Crystal; Space group; System; Functional; Remark; Result
tetragonal SnSiC2; No. 115; -; DFT-PBE; doubtful; "ε_∞ (isotropic average) 8.552; direction-averaged n(0) 2.924"
(110)-oriented cubic Ti2MoAl surface; No. 225; 6.7 Å film; DFT-PBE; -; density of states within about 0.2 eV of the Fermi energy 1.103 states/eV per atom